Calculated properties

α-cristobalite SiO2(101) surface with 4.9 single silanol groups per nm², band of the O-H stretch of weakly hydrogen-bonded OH bonded to In and Si (one mode per cell) at the reacting site before the step In-O-H* + HfCl4 → In-O-HfCl3* + HCl (earlier: InMe3 binds at O-H and loses Me as CH4, then H2O replaces the grafted group's Me with OH, releasing CH4 (twice)), cell area 1.6 nm² by PBEsol (remark: not checked against measurements; rough, from few k-points) -> in-plane infrared intensity I_x + I_y per cell 910 km/mol